Simulation summary

When Mn₂S₆Ti (space group C2/m) is calculated with rev-vdW-DF2, the magnetic moment per atom is 0.61 μB/atom. We ran BLYP on B₄UW (space group Cmmm) (+1% (001) biaxial strain) (remark: doubtful) and found that its magnetic moment per atom is 0.15 μB/atom. We ran HSE06 on Co₃Fe₂Mn₄ (space group C2/m) (in the Fe₂Co₃Pt₄ lattice) and found that its magnetic moment per atom is 3.04 μB/atom. We ran mBEEF on CoNi₂Ti (space group P4/mmm) (+2% (001) biaxial strain) and found that its magnetic moment per atom is 0.21 μB/atom. When CoCuIn₂Ni₂ (space group P3m1) (under biaxial strain of +3% in the (0001) plane, other dimensions fixed) is calculated with r²SCAN, the magnetic moment per atom is 0.29 μB/atom. We ran HSE06 on Mn₇Pd₉ (space group I4/mmm) and found that its magnetic moment per atom is 0.29 μB/atom. We ran LDA on LiMnAu2 (space group Fm-3m) (spins tetrahedral) and found that its magnetic moment per atom is 0.00 μB/atom. We ran HSE06 on AgNi (space group Pmma) (in the ferromagnetic phase) and found that its magnetic moment per atom is 0.46 μB/atom. We ran v2-sregTM on Co₅Ir₂Ni₃ (space group P3m1) (in the Ru₃Ir₂Co₅ lattice) and found that its magnetic moment per atom is 1.23 μB/atom. When IrNi5 (space group P-62m) (-1.5% biaxial strain in the (0001) plane) is calculated with rMS-RPBEl, the magnetic moment per atom is 0.64 μB/atom. When CdMg₂MnSeTe₃ (space group Pm) is calculated with GGA-PBEsol (remark: not the ground state), the magnetic moment per atom is 0.62 μB/atom. When Ag₂FeO₄Zn (space group P2/m) (moments aligned in the same direction) is calculated with AM05, the magnetic moment per atom is 0.25 μB/atom. We ran HSE06 on Mn2CrGeS6 (space group R3) (+3% uniaxial strain along [0001]) and found that its magnetic moment per atom is 1.03 μB/atom. We ran r²SCAN on AsC₂Mn₄Ni (space group P6̄m2) and found that its magnetic moment per atom is 1.39 μB/atom. When Fe5Ir (space group Cmmm) (at 7.5 GPa) is calculated with r²SCAN, the magnetic moment per atom is 2.40 μB/atom. We ran r2SCAN+SOC on Co₇Zr (space group Fm3̄m) and found that its magnetic moment per atom is 1.32 μB/atom. We ran mBEEF on Sr2LaFe3O9 (space group P-3m1) (+1% biaxial strain in the (0001) plane) and found that its magnetic moment per atom is 0.82 μB/atom. We ran GGA-PBEsol on Au₂CoIn (space group Pmmm) and found that its magnetic moment per atom is 0.00 μB/atom. When bcc Fe (space group Im3̄m) (-2.4% axial strain along [111] at fixed cross-section) is calculated with WC, the magnetic moment per atom is 2.04 μB/atom. In experiments on unstrained Fe (Im-3m), the saturation moment per atom is 2.2 μB (bulk). We ran rVV10 on Pt₃S₃Se₅V (space group P3m1) and found that its magnetic moment per atom is 0.10 μB/atom. When Mn3P (space group I-4) is calculated with HSE06, the magnetic moment per atom is 2.26 μB/atom. When C₂LiNiO₆ (space group R3̄) is calculated with PBEsol+SOC, the magnetic moment per atom is 0.10 μB/atom. When CoPdNi3 (space group Imm2) is calculated with GGA-PBEsol, the magnetic moment per atom is 0.80 μB/atom. We ran GGA-PBEsol on B₂Mn₅Sn (space group I4/mcm) and found that its magnetic moment per atom is 0.96 μB/atom.